crystal; system; method; remark; result
interstitial O near the interface of amorphous HfO2 on amorphous Al2O3; 4.9 Å into the amorphous Al2O3 from interface 1, bonded to 2 Al + 1 O at charge 0, bonded to 3 Al at charge -2; HSE; one site in one model; "net spin moment (charge state 0) 0.00 μB; length of the O atom's shortest bond, to O (charge state 0) 1.454 Å; intrinsic atomic orbital (IAO) charge of the O atom (charge state 0) -0.47 e"
B on Si's site near the interface of SiO2 on Si(001) (model 3); 1.5 Å into the amorphous SiO2 from interface 2, at a site bonded to 4 O; HSE; one site in one model; "net spin moment (charge state -1) 0.00 μB; length of the B atom's shortest bond, to O (charge state -1) 1.473 Å; intrinsic atomic orbital (IAO) charge of the B atom (charge state -1) 0.66 e"
a Si vacancy near the interface of SiO2 on 4H-SiC(1-100); 0.2 Å into the 4H-SiC from interface 2, at a site bonded to 3 C + 1 O; HSE; "one site in one model; the defect moves or rebonds away from this site"; "net spin moment (charge state +1) 1 μB; shortest distance across the vacancy, O-C (charge state +1) 1.32 Å; largest Hirshfeld spin of one atom, on Si (charge state +1) 0.35 μB"
SiO2 on Si0.5Ge0.5(001) strained to the silicon lattice; Si dangling bond (backed by two Si and one Ge, a centre of the Pb family) with N in place of the Si near the interface, 0.9 Å into the Si0.5Ge0.5 from interface 1; HSE; one site in one model; "net spin moment (charge state -2) 0.00 μB; length of the N atom's shortest bond, to Si (charge state -2) 1.630 Å; intrinsic atomic orbital (IAO) charge of the N atom (charge state -2) -1.13 e"